Computed values

Within SCAN+rVV10, a two-dimensional (2D) nanosheet of ordered Zr0.25Ti0.75Se2 is found to have an electron affinity (EA) of 5.46 eV. Within HISS, the RaFAt(101) surface in P4/nmm, No. 129 (8.3 Å thick) is found to have an electron affinity (EA) of 1.33 eV. Within LAK, the francium astatide(110) surface in Pm-3m, No. 221 (16.5 Å thick) is found to have an electron affinity (EA) of 2.21 eV. Measurements on HfO2 (phase not stated) find an electron affinity of 2.7 eV. Within optB88-vdW, the tetragonal hafnium dioxide(100) surface (5.3 Å thick) is found to have an electron affinity (EA) of 2.45 eV. The (100) surface of Ba2Sr2P2O in I4/mmm (9.6 Å film) was studied in HSE06 hybrid DFT, where its electron affinity (EA) equals 1.35 eV. the CsClF6(11-20) surface in R-3, No. 148 (15.8 Å thick) was studied in HSEsol, where its electron affinity (EA) equals 4.30 eV. A (110)-oriented film of CuLa3O6 (~10 Å thick, indexed on the ordered crystal's axes) was studied in HSEsol, where its electron affinity (EA) equals 4.10 eV. Within r2SCAN meta-GGA, the Zn2SrCs2S4(010) surface in C2/m, No. 12 (8.1 Å thick) is found to have an electron affinity (EA) of 2.10 eV. The (110) surface of FrInO2 in I-42d (15.7 Å film) was studied in MS-PBEl, where its electron affinity (EA) equals 2.53 eV. the InCa3N3(0001) surface in P6_3/m, No. 176 (7.5 Å thick) was studied in DFT-LDA, where its electron affinity (EA) equals 3.53 eV. the AgYS2(001) surface in P-42_1m, No. 113 (8.2 Å thick) was studied in r2SCAN meta-GGA, where its electron affinity (EA) equals 3.28 eV. Within HLE16, the (10-10) surface of PdTl2F6 in P-3m1 (10.2 Å film) is found to have an electron affinity (EA) of 6.80 eV. the HfBaAs2(11-20) surface in R-3m, No. 166 (8.0 Å thick) was studied in HSE06 hybrid DFT, where its electron affinity (EA) equals 2.85 eV. A two-dimensional (2D) nanosheet of digallium pentatelluride in Cmc2_1, No. 36 (2L) was studied in PBEsol+D3 (remark: doubtful), where its electron affinity (EA) equals 3.93 eV. Within HSE06 hybrid DFT, a two-dimensional (2D) nanosheet of BiYO2I2 (remark: doubtful) is found to have an electron affinity (EA) of 4.17 eV. Within HSE06 hybrid DFT, the gadolinium oxytelluride(101) surface in I4/mmm, No. 139 (3.7 Å thick) is found to have an electron affinity (EA) of 1.47 eV. the ordered Hg0.25Zn0.75Se(11-20) surface in P3m1, No. 156 (6.1 Å thick) was studied in r2SCAN meta-GGA, where its electron affinity (EA) equals 3.88 eV. Within HSE12s, the (010) surface of CsZnAs in C2/m (4.2 Å film) is found to have an electron affinity (EA) of 2.60 eV. the pseudobrookite TiSc2O5(001) surface (5.0 Å thick) was studied in vdW-DF3-opt1, where its electron affinity (EA) equals 2.16 eV. the GaCaLiN2(010) surface in P2_1/c, No. 14 (13.8 Å thick) was studied in PBEsol+D3(BJ), where its electron affinity (EA) equals 2.11 eV. the ordered In0.5Ga0.5P0.5As0.5(010) surface in Pmm2, No. 25 (6.1 Å thick) was studied in r2SCAN meta-GGA, where its electron affinity (EA) equals 4.78 eV. the strontium trisulfide(010) surface in Aea2, No. 41 (16.1 Å thick) was studied in HSE06 hybrid DFT, where its electron affinity (EA) equals 3.29 eV. Within sX-LDA, the InBa2O3F(100) surface in P4/nmm, No. 129 (4.2 Å thick) is found to have an electron affinity (EA) of 2.51 eV. Within DFT (PBEsol), the MgRb2HF3(100) surface in Immm, No. 71 (8.1 Å thick) is found to have an electron affinity (EA) of 0.69 eV.